Computed values

Formula & Symmetry & Functional & Result \\
\hline
trigonal Na6OSe2 & P-3m1 & r2SCAN & mean Bader charge (Na) 0.82 e; mean Bader charge (O) -1.64 e; mean Bader charge (Se) -1.66 e \\
trigonal CeSnCl6 (cerium tin chloride) & P-31c & r2SCAN+rVV10 & mean Bader charge (Ce) 2.20 e; mean Bader charge (Sn) 1.45 e; mean Bader charge (Cl) -0.61 e \\
tetragonal Rb3Mn2Cl2F5 & I4/mmm & r2SCAN+U & mean Bader charge (Rb) 0.87 e; mean Bader charge (Mn) 1.61 e; mean Bader charge (Cl) -0.80 e; mean Bader charge (F) -0.85 e \\
trigonal SnSb2Te3 & P-3m1 & r2SCAN+rVV10 & mean Bader charge (Sn) 0.70 e; mean Bader charge (Sb) 0.33 e; mean Bader charge (Te) -0.46 e \\